DFT results

NiCuSi2 [#26], non-spin-polarized by r²SCAN => volume 12.8 Å³/atom
MoAl4C3 [#156] by r²SCAN => volume 12.1 Å³/atom